First-principles data

baddeleyite-type HfO$_2$, Sr atom occupying a Hf lattice site (SrHf), M$_{tot}$ = 0 μ_B at q = 0, M$_{tot}$ = 1 μ_B at q = -1, metastable state at q = -1 / r²SCAN (remark: one charge is never the lowest (negative U); the carrier changes its orbital on the way; one vibration describes it poorly; from an extrapolated curve; such barriers missed their lab check, and real ones can be far lower) / classical electron trapping barrier from configuration-coordinate potential energy curves, defect charge 0 before capture: 0.01 eV / Marcus barrier for electron capture in charge state 0: 0.01 eV